DFT results

formula	symmetry	method	result
Ta5Fe4Ru	P4/mmm	r2SCAN	volume scaling exponent of the magnetic moment 2.45; B 221 GPa
TiAuZn2	F-43m	r2SCAN	lightness in the CIE L*a*b* color space 72; color coordinate a* 3; CIELAB b* 7; C*_ab 8
Rb2Mg2TeO6	C2/m	r²SCAN + spin-orbit coupling	spin splitting ΔE_VB 0.00 meV; valence-band spin-splitting constant 0.00 eV Å; spin splitting Δ_CB 0.00 meV; linear spin-splitting coefficient of the conduction band 0.00 eV Å
NiRh4Ga3	Pmmm	r2SCAN	bulk elastic modulus 216 GPa
KNaNbBr6	P-31c	r²SCAN+rVV10	K-site V_zz -0.29 ×10²¹ V/m²; EFG asymmetry parameter η at the K site 0.89; size of the K NMR quadrupolar coupling C_Q 0.424 MHz; K NQR frequency ν_NQR (highest line) 0.238 MHz; Na-site V_zz 0.21 ×10²¹ V/m²; EFG asymmetry parameter η at the Na site 0.22
Hf3NbZn8	P3m1	r2SCAN	ΔH_f -0.26 eV/atom
LaZn3Ga	I4mm	r2SCAN	lightness in the CIE L*a*b* color space 79; color coordinate a* -1; CIELAB b* 0.00; C*_ab 1
Ba2Au3InAl4	P-4m2	r2SCAN	interband part of Im ε(ω) at a photon energy of 0.5 eV 61; interband part of Im ε(ω) at a photon energy of 0.75 eV 34; interband part of Im ε(ω) at a photon energy of 1 eV 32; interband part of Im ε(ω) at a photon energy of 1.25 eV 22; interband part of Im ε(ω) at a photon energy of 1.5 eV 21; interband part of Im ε(ω) at a photon energy of 2 eV 16
Ag2UW2O10	Pnma	r2SCAN	silver 4d occupation number per atom 9.9; Ag 4d-band center vs. VBM (occupied states) -1.51 eV; uranium 6d occupation number per atom 1.6; U 6d-band center vs. VBM (occupied states) -4.40 eV; uranium 5f occupation number per atom 2.6; U 5f-band center vs. VBM (occupied states) -2.72 eV
InTiVCl6	C2/c	r²SCAN+U+rVV10 shifted to the HSE06 gap	refractive index n (λ → ∞) 1.94; ε_∞ 3.78; real refractive index (589 nm) 2.13; birefringence in the long-wavelength limit 0.041; birefringence at 589 nm 0.167; optical absorption edge at 1 μm⁻¹ (direct transitions only) 2.22 eV
Rh2GaAl	Fm-3m	r2SCAN	bulk elastic modulus 216 GPa
RbK2Br3	P-3m1	r²SCAN+rVV10	hole eff. mass (ab plane) 3.1 m_e; hole effective mass along [001] 3.6 m_e
MgNiTi2O6	R3	GW (G0W0@r²SCAN)	calculated minimum direct energy gap 4.23 eV; Z(VBM) 0.67; quasi-particle pole strength at the conduction band bottom 0.70
LaAgSn2	Cmcm	r2SCAN	ΔH_f -0.53 eV/atom
CuMnPtS4	Imma	r2SCAN	sulfur 3p occupation number per atom 4.7; E_F-referenced center of mass of the occupied S 3p partial DOS -4.24 eV
Cr2CoNi	Pmmm	r²SCAN + spin-orbit coupling	Co orbital magnetic moment (spin quantization axis along a) 0.065 μB; Ni orbital magnetic moment (spin quantization axis along a) -0.005 μB; Co orbital moment for magnetization along the b axis 0.055 μB; Ni orbital moment for magnetization along the b axis 0.004 μB